DFT results

monoclinic Al1 Ca1 F7 Mn1 (P2/m) / r²SCAN+U / formation energy -3.66 eV/atom